Experiment gives K2S (Fm-3m) a formation enthalpy of -380.7 kJ/mol (298 K).
Q: What does HSEsol give for K2S (space group P6_3/mmc)?
A: The formation energy is -1.09 eV per atom.

Q: What does HSE give for Tm(OH)3 (space group Pc) (remark: 4f levels left out)?
A: The theoretical least direct gap is 6.53 eV.

Q: What does GGA-PBE give for Mo(OH)3 (space group P1)?
A: The formation energy is -1.18 eV per atom.

Q: What does r2SCAN+U give for BaFeLaO4 (space group I4mm)?
A: The theoretical least direct gap is 2.57 eV.